PPt3Sr (space group C2/m), barium atom occupying a strontium lattice site, 1 in 6; DFT (PBEsol); substitution energy E_sub 0.3 eV
AlGaPt2Zr2 (space group P-6m2), mercury atom occupying a gallium lattice site, 1 in 6; DFT (PBEsol) (remark: doubtful); substitution energy E_sub 0.9 eV
B4Nb3Ti (space group Pmm2), gallium atom occupying a boron lattice site (site 4 of 4), 1 in 16; PET-OMat-S (machine-learned potential); substitution energy E_sub 2.3 eV
Sc4Pd2NiZn (space group R-3m), Ag substituting for Zn, 1 in 4; HSE06 hybrid DFT (remark: doubtful: it includes the strain energy of another functional's geometry); substitution energy E_sub 0.2 eV
Sc4Se3S (space group Cmmm), P substituting for Se (site 2 of 2), 1 in 12; r2SCAN meta-GGA; substitution energy E_sub -0.3 eV
Ge4Sn (space group Cm), bismuth atom occupying a tin lattice site (site 1 of 2), 1 in 6; PET-OMAD-S (machine-learned potential); substitution energy E_sub 0.7 eV
Pd12Sn3Ti (space group P4/mmm), gallium atom occupying a tin lattice site (site 2 of 2), 1 in 6; PET-MAD-S 1.6 (machine-learned potential); substitution energy E_sub 0.0 eV
Pt3S2Se2Te2 (space group P3m1), phosphorus atom occupying a sulfur lattice site (site 2 of 2), 1 in 8; DFT-LDA (remark: doubtful: it includes the strain energy of another functional's geometry); substitution energy E_sub 0.0 eV
Rh3In (space group I4/mmm), Tl substituting for In, 1 in 8; SOGGA (remark: doubtful: it includes the strain energy of another functional's geometry); substitution energy E_sub 1.1 eV
Hg3S6Se2Zn5 (space group P3m1), gallium atom occupying a mercury lattice site (site 3 of 3), 1 in 9; PET-MAD-S 1.6 (machine-learned potential); substitution energy E_sub -1.3 eV
Au3In4Sn2 (space group P3m1), Mg substituting for Sn (site 1 of 2), 1 in 8; SG4 (remark: doubtful); substitution energy E_sub -0.6 eV
Ge6SSeTe4 (space group P3m1), phosphorus atom occupying a sulfur lattice site, 1 in 4; DFT-LDA (remark: doubtful: it includes the strain energy of another functional's geometry); substitution energy E_sub 1.0 eV
Ga5AlP3As3 (space group P3m1), Zn substituting for Ga (site 1 of 5), 1 in 15; HSE06 hybrid DFT; substitution energy E_sub 1.0 eV
Cu2S4SnZn (space group I-4), phosphorus atom occupying a zinc lattice site, 1 in 4; MACE-MPA-0+D3(BJ) (machine-learned potential); substitution energy E_sub 2.9 eV
Ag4As3SbSr2 (space group C222), tin atom occupying an arsenic lattice site (8-fold site), 1 in 9; BEEF-vdW (remark: doubtful: it includes the strain energy of another functional's geometry); substitution energy E_sub 0.0 eV
A15 Mo3Ge (space group Pm-3n), Sn substituting for Mo, 1 in 24; DFT (PBEsol); substitution energy E_sub 2.7 eV
Cd4Mg3S6Se (space group Cm), bismuth atom occupying a sulfur lattice site (site 2 of 6), 1 in 12; BLYP (remark: doubtful: it includes the strain energy of another functional's geometry); substitution energy E_sub 3.8 eV
CPSc3 (space group Cmcm), nitrogen atom occupying a carbon lattice site, 1 in 6; PET-MAD-S 1.6 (machine-learned potential); substitution energy E_sub -2.5 eV
CaSnN2 (space group I-42d), P substituting for N, 1 in 16; r2SCAN meta-GGA; substitution energy E_sub 0.4 eV
Ge2Hf3 (space group P4/mbm), lithium atom occupying a hafnium lattice site (4-fold site), 1 in 18; BEEF-vdW (remark: doubtful: it includes the strain energy of another functional's geometry); substitution energy E_sub 1.1 eV
La2MgSn9 (space group P4/mmm), lead atom occupying a tin lattice site (site 3 of 4), 1 in 18; r2SCAN meta-GGA; substitution energy E_sub 0.0 eV
GeSi2 (space group P6_3/mmc), gallium atom occupying a germanium lattice site, 1 in 12; r2SCAN meta-GGA; substitution energy E_sub 0.2 eV
TiRu2Ni2Al3 (space group Cm), Mo substituting for Ti, 1 in 4; PET-OMAD-S (machine-learned potential); substitution energy E_sub 2.1 eV
1T-Te2Zr, barium atom occupying a zirconium lattice site, 1 in 9; PET-OMat-S (machine-learned potential) (remark: doubtful: it includes the strain energy of another functional's geometry); substitution energy E_sub 1.2 eV